Computed values

cubic ordered NbMnRuAl0.75Ga0.25 in No. 215 | MS-PBEl | magnetic moment: 0.25 μB per atom
Ti3Pt2NiSi3 in P3m1 | SCAN | mean atomic volume: 15.7 Å³/atom